According to DFT (r2SCAN), tetragonal MnCu₃Se₄ (I4̄2m) has a 3d orbital population per Cu atom (occupied states) of 9.6, a normalized first moment of the occupied Cu 3d projected density of states about EF of -2.35 eV, a 3d orbital population per Mn atom (occupied states) of 5.4, a normalized first moment of the occupied Mn 3d projected density of states about EF of -2.81 eV, a 4p orbital population per Se atom (occupied states) of 4.8 and a normalized first moment of the occupied Se 4p projected density of states about EF of -3.09 eV.

At the DFT (r2SCAN) level, Cu7AlSe8 (C2) shows a 3d orbital population per Cu atom (occupied states) of 9.6, a normalized first moment of the occupied Cu 3d projected density of states about EF of -2.49 eV, a 3p orbital population per Al atom (occupied states) of 1.7, a 4p orbital population per Se atom (occupied states) of 4.7 and a normalized first moment of the occupied Se 4p projected density of states about EF of -3.24 eV.

According to r²SCAN+rVV10, monoclinic YRbGeS₃ (P2₁/m) has a germanium electric field gradient (Vzz) of -9.80 ×10²¹ V/m², a ηQ(Ge) of 0.21, a magnitude of CQ(Ge) of 46.4 MHz and a max. NQR freq. (Ge) of 7.71 MHz.

According to DFT (r2SCAN), trigonal Fe₈Mo₃Sc (P3m1) has a magnetic moment on the scandium atom of -0.39 μB.